DFT-PBEsol gives SrCaIr4Ge4 (space group #65) a volume of 18 Å³ per atom.
OFR2 predicts that FeCo4Mn (space group #191) (uniaxial ε_[0001] = +2.4%, ε⊥ = 0) (remark: doubtful) has a magnetic moment of 0.7 μB per atom.
DFT-PBEsol gives SrNbSbO6 (space group #149) a shear modulus (Hill average) of 41.50 GPa, a Young's modulus (Hill average) of 108.6 GPa, a highest zone-centre vibration of the computed cell of 698.3 cm⁻¹, a Poisson's ratio (Hill average) of 0.309, a longitudinal speed of sound in a polycrystal of 5.433 km/s and a transverse speed of sound in a polycrystal of 2.859 km/s.
SevenNet-0 (machine-learned potential) gives NiCu2Al (space group #216) (in the PtCu2Al lattice) (remark: without LO-TO splitting) a highest zone-center phonon of 225 cm⁻¹.